Task: estimate the HSE06 result for Ra₄Sr₂Se₅S (space group C2/m) (remark: doubtful: it includes the strain energy of another functional's geometry).
Answer: mixing energy relative to Ra₂SrS₃ and Ra₂SrSe₃ in the Immm structure 3.467 meV atom⁻¹